DFT results

AgPt<sub>2</sub>Hf in I4/mmm; PBEsol; electronic DOS in a window of about ±0.2 eV centered on the Fermi energy: 0.332 states/eV per atom; mean Fermi speed: 6.181 10⁵ m/s; VRH shear modulus G: 89.34 GPa; Young's modulus E in the Hill approximation: 235.2 GPa; second-order elastic constant C<sub>11</sub>: 281.6 GPa; second-order elastic constant C<sub>12</sub>: 168.4 GPa
Mg<sub>3</sub>La in P6<sub>3</sub>/mmc; HISS; electronic DOS in a window of about ±0.2 eV centered on the Fermi energy: 0.738 states/eV per atom
τ-manganese aluminum, +0.5% strain applied along the [100] axis; PBEsol; electronic DOS in a window of about ±0.2 eV centered on the Fermi energy: 0.542 states/eV per atom; mean Fermi speed: 4.593 10⁵ m/s; near-E<sub>F</sub> spin polarization: -39.83 %; maximum site-projected spin moment: 2.310 μ_B; strain energy per atom: 0.222 meV/atom; σ (uniaxial, tension positive): 1.054 GPa [observed: unstrained MnAl (τ, P4/mmm): ordered moment 1.94 μB (for Mn)]
AlCo<sub>2</sub>Si<sub>2</sub> in P-3m1; r²SCAN; electronic DOS in a window of about ±0.2 eV centered on the Fermi energy: 0.286 states/eV per atom
FeReB<sub>2</sub> in Amm2, keeping the MnFeB<sub>2</sub> lattice; PBEsol; electronic DOS in a window of about ±0.2 eV centered on the Fermi energy: 0.767 states/eV per atom; mean Fermi speed: 2.755 10⁵ m/s; near-E<sub>F</sub> spin polarization: -35.01 %; maximum site-projected spin moment: 0.924 μ_B
Al<sub>3</sub>GaN<sub>3</sub>P in Cm; LDA; electronic DOS in a window of about ±0.2 eV centered on the Fermi energy: 0.044 states/eV per atom
Pb<sub>2</sub>Zr<sub>2</sub>CGe<sub>3</sub> in Pmm2; HSE06; electronic DOS in a window of about ±0.2 eV centered on the Fermi energy: 0.392 states/eV per atom
MgAuCaSi<sub>2</sub> in I-4m2; rev-vdW-DF2; electronic DOS in a window of about ±0.2 eV centered on the Fermi energy: 0.216 states/eV per atom; VRH shear modulus G: 46.18 GPa; Young's modulus E in the Hill approximation: 115.2 GPa; second-order elastic constant C<sub>11</sub>: 130.2 GPa; second-order elastic constant C<sub>12</sub>: 40.86 GPa; second-order elastic constant C<sub>13</sub>: 46.79 GPa
ZnAg<sub>2</sub> in I4/mmm, biaxially strained by -1.2% in the (100) plane; WC; electronic DOS in a window of about ±0.2 eV centered on the Fermi energy: 0.281 states/eV per atom; mean Fermi speed: 11.48 10⁵ m/s
KNaIn2Si2 in P4mm; HSE06; electronic DOS in a window of about ±0.2 eV centered on the Fermi energy: 0.125 states/eV per atom
Al<sub>2</sub>Ga<sub>2</sub>N<sub>3</sub>As in P3m1; LDA; electronic DOS in a window of about ±0.2 eV centered on the Fermi energy: 0.139 states/eV per atom
Al<sub>3</sub>PtNb<sub>2</sub> in Cmmm, biaxially strained by +2% in the (001) plane; r²SCAN+rVV10; electronic DOS in a window of about ±0.2 eV centered on the Fermi energy: 0.400 states/eV per atom